{"formula": "SrAl2O4", "sg": "C2, monoclinic", "case": "ε_biax = +1.5% in the (010) plane", "xc": "r2SCAN", "static permittivity": 10.7}
{"formula": "Al2STe2", "sg": "I41md, tetragonal", "xc": "MACE-MPA-0 (machine-learned potential)", "lowest optical phonon at the zone centre (negative if imaginary) [cm⁻¹]": 47.25}
{"formula": "Zr2AgCu", "sg": "P4mm", "xc": "HSE06", "remark": "without LO-TO splitting", "top optical phonon [cm-1]": 222}
{"formula": "InAl4P4As", "sg": "R3m, rhombohedral", "xc": "AM05", "hole mass (harmonic mean over directions) [m_e]": 0.343}
{"formula": "Cu2MnSiSe4", "sg": "I-42m, tetragonal", "xc": "optB88-vdW", "largest spin moment on one atom [μB]": 4.142}
{"formula": "MgLu2CoO6", "sg": "R-3, rhombohedral", "xc": "HSE06", "net moment [μB/atom]": 0.10}
{"formula": "KTlPdClBr3", "sg": "Pm, monoclinic", "xc": "PBEsol", "shear modulus (Hill average) [GPa]": 7.58, "Young's modulus (Hill average) [GPa]": 19.33, "highest zone-centre vibration of the computed cell [cm⁻¹]": 307.4, "energy of mixing from Tl2PdClBr3 and K2PdClBr3 in the Amm2 structure [meV/atom]": 1.187, "Poisson's ratio (Hill average)": 0.275, "longitudinal speed of sound in a polycrystal [km/s]": 2.297}
{"formula": "Li3AlGa2O6", "sg": "C2/m, monoclinic", "xc": "CAM-B3LYP", "volume [Å³/atom]": 8.5}
{"formula": "LaRhGe", "sg": "P-6m2, hexagonal", "xc": "PET-OMat-S (machine-learned potential)", "shear modulus (Hill average) [GPa]": 7.68, "Young's modulus (Hill average) [GPa]": 22.36, "elastic constant C11 [GPa]": 127.6, "elastic constant C12 [GPa]": 121.7, "elastic constant C13 [GPa]": 66.71, "elastic constant C33 [GPa]": 80.10}
{"formula": "Ba2SrGa2AsP3", "sg": "Cm, monoclinic", "xc": "r2SCAN", "mean distance from the Ga site to its 4 nearest neighbours [Å]": 2.475}
{"formula": "LaAuO", "sg": "P4/nmm, tetragonal", "xc": "PBEsol", "remark": "without LO-TO splitting", "top optical phonon [cm-1]": 446}
{"formula": "Al2CO", "sg": "P-4m2, tetragonal", "xc": "PBEsol", "elastic Debye temperature [K]": 812.8}
{"formula": "CsErS2", "sg": "R-3m, rhombohedral", "case": "ε_biax = -2.4% in the (0001) plane", "xc": "r2SCAN", "net moment [μB/atom]": 0.75}
{"formula": "V2Te", "sg": "I4/mmm, tetragonal", "xc": "TM", "energy of formation [eV/atom]": -0.05}
{"formula": "HfAuIn", "sg": "P4/nmm, tetragonal", "xc": "LDA", "density of states within about 0.2 eV of the Fermi level [states/eV per atom]": 0.381}
{"formula": "V2MoSi2", "sg": "P4/mbm", "xc": "r2SCAN", "density [g/cm³]": 6.294, "mean distance to the nearest neighbour [Å]": 2.432, "lattice constant a [Å]": 6.435, "lattice constant c [Å]": 3.236, "mean distance from the Mo site to its 4 nearest neighbours [Å]": 2.523}